With r2SCAN+rVV10, we obtain for the reaction SiCl4 → SiCl3* + Cl* (dissociative adsorption) on bare wurtzite ZnO(10-10) (simulation box cross-sectional area: 1.34 nm2) a zero-point vibrational energy (ZPVE) correction to the adsorption energy prior to reaction of 0.02 eV and a ΔZPE of reaction from the separated reactants to the product of 0.02 eV.
Calculations on scandium atoms randomly occupying aluminum lattice sites in Sc2Al (P6_3/mmc) (c = 5.9/100 per lattice site, or 18% relative to Al sites only) with GGA-PBEsol yield an RMS atomic displacement from lattice sites of 0.19 Å and a largest principal lattice strain in any cell vs. the perfect crystal at the same volume (±2 points) of 0.5 %.
Calculations on a C atom (in a molecule with no bond to the surface; bonded to H, C and N; one of 2 alike) of intact adsorbed 1,3-dimethylimidazol-2-ylidene on hydroxylated α-Al2O3(0001) surface with 15.3 bridging OH groups per nm² (coverage = 0.73/nm2) with r2SCAN+rVV10 yield a d_C-H of 1.08 Å, an internuclear distance of the carbon-carbon bond of 1.36 Å, a d_C-N of 1.38 Å and a height above the topmost non-hydrogen atom of the adsorbate-free surface of 4.9 Å.
Calculations on a C dangling bond (backed by three Si) with added SH near the interface of Al2O3 on 4H-SiC(0001) (1.1 Å from the Al2O3/4H-SiC(000-1) C-face interface (interface 2), on the 4H-SiC side) with r²SCAN (remark: one site in one model; the glass itself may hold the carrier; a lower structure may be missing; the passivant also bonds to other atoms; the passivant doesn't stay bonded at the defect; the defect moves or rebonds away from this site; a nearby site is lower; a lower state of another sort isn't counted; its depth differs with its charge; the same calculation in HSE06 missed its lab check) yield a position of the 0/-1 charge transition level relative to the valence-band maximum of 4H-SiC of 1.98 eV.
Calculations on the band of the O-H stretch of hydrogen-bonded OH bonded to two Hf (one mode per cell) at the reacting site after the step O-H* + RuCp2 → O-Ru(C5H5)* + CpH on hydroxylated (-111)-oriented monoclinic HfO2 surface with 2.3 × 10¹⁴ terminal and 2.3 × 10¹⁴ bridging OH per cm² (computational cell 1.3 nm² in area) with r2SCAN+rVV10 (remark: the product may have lower forms) yield an average bond length for the stretching mode of 0.989 Å, a k∥ (Cartesian, interatomic, along the bond) of 37.4 eV/Å² and a H···O hydrogen-bond length of 1.83 Å.
With HSE06 on r2SCAN geometries, we obtain for an O atom (bonded to 2 In and 2 Zn; 3.50 Å from the defect) at interstitial H (charge -1; as a hydroxyl; nearest metals Zn at 2.5 Å, Zn at 2.6 Å, Ga at 2.6 Å, Zn at 2.7 Å and Zn at 3.0 Å) in amorphous In-Ga-Zn oxide (In:Ga:Zn = 5:1:6) (remark: such values missed their lab check; a learned potential made the glass; it may ionize in a larger cell; metals trap two of the electrons, and in HSE06 such forms are almost never as stable as charge +1; includes a lasting rearrangement of the glass) an oxygen-17 quadrupolar coupling C_Q of 5.04 MHz.
Calculations on the reaction SiHCl3* → SiHCl2* + Cl* on Si-terminated Mo3Si(110) precovered with 8.9 Cl per nm² (slab area 1.35 × 10⁻¹⁴ cm² per cell) with rev-vdW-DF2 (remark: this method missed its lab check on clean surfaces' barriers; the saddle has no imaginary mode on a rigid slab; the surface itself rearranges; the layer rearranges into a higher form than its reference, and a lower one may exist; DFT didn't follow the whole path; the saddle is mainly another motion than the bond's breaking; it binds differently on the clean surface; the clean surface's value is doubtful) yield a ΔΔE_TS (covered − clean, each vs. gas phase) of 3.37 eV.
With GGA-PBEsol, we obtain for GaSb (F-43m) (in tension along [211], other stresses relaxed) (remark: the same calculation in r2SCAN missed its lab check) a theoretical tensile strength, taken at the first true-stress peak of 9.57 GPa.
Calculations on Zr at the coincidence-site interface formed by joining Cu(111) to Ti(0001) (most stable site, 1 solute atom per 0.66 nm² of interface area, commensurate at 4:3 surface cells, rotation 30°, ε(Ti) = -0.6% and -0.6%) with r²SCAN (remark: an idealized interface, with no sites tried inside the Ti) yield a closest Zr-Cu separation at the solute atom of 2.60 Å, a closest Zr-Ti separation at the solute atom of 2.66 Å, a Hirshfeld magnetic moment of the zirconium solute of 0.00 μ_B and a Zr solute Voronoi volume of 14.4 Å3.
With rev-vdW-DF2//r2SCAN+rVV10, we obtain for the ligand transfer F* + CH3OH → OCH3* + HF, which hands OCH3 to a top Ga atom (originally bonded to 3 F and 2 O) on fluorinated β-Ga2O3 (010) surface with an F coverage of 11.6 nm⁻² (periodic surface cell, 1.37 nm² in area) (remark: r2SCAN+rVV10 missed its lab check on barriers; the surface is metastable, as it has a lower form) an intrinsic barrier from the adsorbed state of 1.09 eV, a transition-state energy relative to the separated reactants of -0.51 eV, a backward barrier from the adsorbed product state of 0.76 eV and an overall barrier height with desorption, max(Ej − Ei) for state j after state i of 1.37 eV.
Calculations on the interstitial-substitutional N-S pair (S on the Mo site) in Mo (Im-3m) (supercell: 108 sites, separation: 2.84 Å, shared host neighbors: none, Mo neighbors of N: 5) with r²SCAN (remark: not checked against measurements; the interaction reaches far, so further shells and periodic images may matter) yield an Eb (positive if bound) of 0.680 eV.
Calculations on the band of the antisymmetric Ge-Si stretch of SiH2 bonded to two Ge (one mode per cell) at the reacting site before the step SiH2* → Si* + H2(g) (bridging the two atoms of one dimer (Ge and Ge)) on otherwise H-covered Si(001)-2×1, with its top layer of Ge (2.4 nm² cell) with r2SCAN+rVV10 (remark: not checked against measurements; less sure, as it couples to atoms that were held) yield an integrated IR absorption intensity per cell, polarised along the surface normal of 0.0 km/mol.
Calculations on an interstitial chlorine atom (Cl_{i}) in cubic BP (q = +1, defect density 1×10²⁰ cm⁻³, without phonon-carrier scattering) with PBEsol (partly with r2SCAN force constants) + T-matrix and Boltzmann transport (remark: the same calculation in r2SCAN missed its lab check on dopants that give free carriers; from a small supercell, whose images affect the defect strongly) yield a reduction in lattice thermal conductivity at 300 K of 61 % and an increase in thermal resistivity at 300 K of 3.2 m K/kW.
Calculations on a Ga atom (bonded to 4 O; 3.74 Å from the defect) at an O vacancy (charge 0; the missing O was bonded to 3 In and 1 Zn; nearest metals In at 1.9 Å, Zn at 1.9 Å, In at 2.1 Å, In at 3.2 Å and Zn at 3.5 Å) in amorphous In-Ga-Zn oxide (In:Ga:Zn = 3:2:1) with r²SCAN (remark: such values missed their lab check; a learned potential made the glass; it may ionize in a larger cell) yield a gallium-71 quadrupolar coupling C_Q of 15.7 MHz and an asymmetry parameter of the nuclear quadrupole interaction of 0.30.
Calculations on solid Pr(diglyme)(hfac)3 (molecular solid, space group P21/c, 4 f.u. per primitive cell, ordered approximation to the disordered crystal) with r2SCAN+rVV10//rev-vdW-DF2 (remark: the same calculation in rev-vdW-DF2 missed its lab check on differences between like compounds) yield a static energy of sublimation ΔE_sub, phonons and molecular vibrations excluded of 188.2 kJ/mol and a heat of sublimation at 298 K (approximated as static energy − 2RT) of 183.3 kJ/mol.
Calculations on an O atom (in ClMoO2; bonded to Mo; one of 2 alike) of the adsorbed product of the step MoO2Cl2 → MoO2Cl* + Cl* on Au(111) (clean surface) (coverage = 0.86/nm2) with r2SCAN ΔSCF on r2SCAN+rVV10 geometries (remark: not checked against measurements; the real surface's full reconstruction is left out; the product may have lower forms) yield a BE(O 1s) + Φ(adsorbate-free surface) − BE(O 1s, O bonded to Mo in MoO2Cl2 gas) of -3.47 eV, an O 1s BE shift, initial-state part (adsorbate-free surface WF added, reference: O bonded to Mo in gas-phase MoO2Cl2) of -0.50 eV and an O 1s BE shift due to final-state effects, referenced to O bound to Mo in MoO2Cl2 vapor (WF of the adsorbate-free surface added to the BE) of -2.97 eV.